Calculated properties

Compound; Case; Theory; Remark; Result
beta-Ga₂O₃ (C2/m) containing 3.2×10²¹ yttrium atoms per cubic centimeter in place of 8.33% of its gallium atoms; periodic array of neutral dopants, site beside 6 O, at the undoped r2SCAN lattice; DFT-r2SCAN; not checked against measurements; "mean lattice strain Δa/a on cell relaxation 1.241 %; relaxed-cell strain along a 1.148 %; ε_b, dopant-induced strain along b with the cell relaxed 1.897 %; out-of-plane strain normal to a and b after variable-cell relaxation 0.678 %; lattice strain Δa/a_0 normalised by the number of dopant atoms per unit volume 3.91 Å^3; calculated ΔE_g from dopant-induced strain only -0.297 eV"
InN (P63mc) with Ge on 6.25% of the In sites (2.0×10²¹ cm⁻³); periodic array of neutral dopants, at the undoped r2SCAN lattice; DFT-r2SCAN; not checked against measurements; "mean lattice strain Δa/a on cell relaxation -0.476 %; relative c-axis expansion expected on cell optimization -0.328 %; stress-free strain perpendicular to c -0.551 %; lattice strain Δa/a_0 normalised by the number of dopant atoms per unit volume -2.38 Å^3"
cubic BN (F-43m) doped with Si on 1.56% of the N sites (1.3×10²¹ cm⁻³); ordered array of charge-neutral dopants, undoped r2SCAN cell parameters, dopant point group 3m; DFT-r2SCAN; "not checked against measurements; another form is close in energy, and other methods may prefer it"; "mean lattice strain Δa/a on cell relaxation 0.553 %; lattice strain Δa/a_0 normalised by the number of dopant atoms per unit volume 4.16 Å^3; calculated ΔE_g from dopant-induced strain only -0.022 eV"
anatase TiO₂ (I41/amd) doped with Ge on 1.56% of the Ti sites (4.6×10²⁰ cm⁻³); periodic dopants in the neutral charge state, lattice vectors of the r2SCAN-relaxed undoped host; DFT-r2SCAN; not checked against measurements; "mean lattice strain Δa/a on cell relaxation -0.039 %; relative c-axis expansion expected on cell optimization -0.003 %; stress-free strain perpendicular to c -0.057 %; lattice strain Δa/a_0 normalised by the number of dopant atoms per unit volume -0.85 Å^3; calculated ΔE_g from dopant-induced strain only 0.004 eV"
ZnO:Mn (P63mc, [Mn] = 1.2×10²¹ cm⁻³, 2.78% of Zn sites); periodic dopants in the neutral charge state, lattice vectors of the r2SCAN-relaxed undoped host; DFT-r2SCAN; not checked against measurements; "mean lattice strain Δa/a on cell relaxation 0.104 %; relative c-axis expansion expected on cell optimization 0.095 %; stress-free strain perpendicular to c 0.109 %; lattice strain Δa/a_0 normalised by the number of dopant atoms per unit volume 0.89 Å^3; calculated ΔE_g from dopant-induced strain only -0.004 eV"
2H-MoTe₂ (P63/mmc) with a substitutional S_Te density of 5.4×10²⁰ cm⁻³ (2.08% of the Te sublattice); layered bulk crystal, periodically repeated neutral dopants, lattice parameters fixed at the undoped r2SCAN+rVV10 values; r2SCAN+rVV10; not checked against measurements; "mean lattice strain Δa/a on cell relaxation -0.162 %; relative c-axis expansion expected on cell optimization 0.007 %; stress-free strain perpendicular to c -0.246 %; lattice strain Δa/a_0 normalised by the number of dopant atoms per unit volume -3.00 Å^3; calculated ΔE_g from dopant-induced strain only 0.007 eV"
2H-WS₂ (P63/mmc) with a substitutional Sn_W density of 7.7×10²⁰ cm⁻³ (4.17% of the W sublattice); layered bulk crystal, periodically repeated neutral dopants, lattice parameters fixed at the undoped r2SCAN+rVV10 values; r2SCAN+rVV10; not checked against measurements; "mean lattice strain Δa/a on cell relaxation 0.314 %; relative c-axis expansion expected on cell optimization -0.401 %; stress-free strain perpendicular to c 0.671 %; lattice strain Δa/a_0 normalised by the number of dopant atoms per unit volume 4.10 Å^3; calculated ΔE_g from dopant-induced strain only -0.029 eV"
F-43m SiGe host with beryllium incorporated at 1.56% of the silicon lattice positions (3.7×10²⁰ cm⁻³); ordered alloy phase, periodic dopants in the neutral charge state, lattice vectors of the r2SCAN-relaxed undoped host; DFT-r2SCAN; not checked against measurements; "mean lattice strain Δa/a on cell relaxation -0.094 %; lattice strain Δa/a_0 normalised by the number of dopant atoms per unit volume -2.58 Å^3; calculated ΔE_g from dopant-induced strain only -0.004 eV"
ZnO:La (P6₃mc) with [La] = 5.9×10²⁰ cm⁻³ (1.39% of Zn sites); periodic dopants in the neutral charge state, lattice vectors of the r2SCAN-relaxed undoped host; DFT-r2SCAN; not checked against measurements; "mean lattice strain Δa/a on cell relaxation 0.336 %; relative c-axis expansion expected on cell optimization 0.295 %; stress-free strain perpendicular to c 0.356 %; lattice strain Δa/a_0 normalised by the number of dopant atoms per unit volume 5.72 Å^3; calculated ΔE_g from dopant-induced strain only -0.014 eV"
I-substituted 2H-WS₂ (P63/mmc, 6.25% of the S sublattice, 2.3×10²¹ dopants/cm³); layered bulk crystal, periodically repeated neutral dopants, lattice parameters fixed at the undoped r2SCAN+rVV10 values; r2SCAN+rVV10; "not checked against measurements; rough, as the carriers share unlike valleys"; "mean lattice strain Δa/a on cell relaxation 1.252 %; relative c-axis expansion expected on cell optimization 2.985 %; stress-free strain perpendicular to c 0.385 %; lattice strain Δa/a_0 normalised by the number of dopant atoms per unit volume 5.45 Å^3; calculated ΔE_g from dopant-induced strain only 0.151 eV"
C-doped InAlP₂ (P4̅m2), 3.12% C_P, 6.8×10²⁰ cm⁻³; ordered alloy phase, periodic dopants in the neutral charge state, lattice vectors of the r2SCAN-relaxed undoped host; DFT-r2SCAN; not checked against measurements; "mean lattice strain Δa/a on cell relaxation -0.487 %; relative c-axis expansion expected on cell optimization -0.273 %; stress-free strain perpendicular to c -0.593 %; lattice strain Δa/a_0 normalised by the number of dopant atoms per unit volume -7.15 Å^3; calculated ΔE_g from dopant-induced strain only -0.036 eV"
InAlP2 (P-4m2) with Si on 6.25% of the Al sites (6.8×10²⁰ cm⁻³); ordered alloy, periodic array of neutral dopants, at the undoped r2SCAN lattice; DFT-r2SCAN; "not checked against measurements; rough, as the carriers share unlike valleys"; "mean lattice strain Δa/a on cell relaxation -0.123 %; relative c-axis expansion expected on cell optimization 0.155 %; stress-free strain perpendicular to c -0.262 %; lattice strain Δa/a_0 normalised by the number of dopant atoms per unit volume -1.81 Å^3; calculated ΔE_g from dopant-induced strain only -0.021 eV"
F-43m InAs host with manganese incorporated at 3.12% of the indium lattice positions (5.6×10²⁰ cm⁻³); host at its undoped r2SCAN+rVV10 lattice constants, with regularly spaced neutral dopants; DFT-r2SCAN; not checked against measurements; "mean lattice strain Δa/a on cell relaxation -0.182 %; lattice strain Δa/a_0 normalised by the number of dopant atoms per unit volume -3.27 Å^3; calculated ΔE_g from dopant-induced strain only 0.030 eV"
Pb-doped SnO₂ (P42/mnm, 2.08% of Sn sites substituted, 5.7×10²⁰ cm⁻³); periodic dopants in the neutral charge state, lattice vectors of the r2SCAN-relaxed undoped host; DFT-r2SCAN; not checked against measurements; "mean lattice strain Δa/a on cell relaxation 0.102 %; relative c-axis expansion expected on cell optimization 0.123 %; stress-free strain perpendicular to c 0.092 %; lattice strain Δa/a_0 normalised by the number of dopant atoms per unit volume 1.77 Å^3; calculated ΔE_g from dopant-induced strain only -0.036 eV"
GaSb (F-43m) at 6.25% Si occupancy of the Sb site (1.1×10²¹ Si atoms per cm³); host at its undoped r2SCAN+rVV10 lattice constants, with regularly spaced neutral dopants; DFT-r2SCAN; -; "mean lattice strain Δa/a on cell relaxation -0.592 %; lattice strain Δa/a_0 normalised by the number of dopant atoms per unit volume -5.39 Å^3"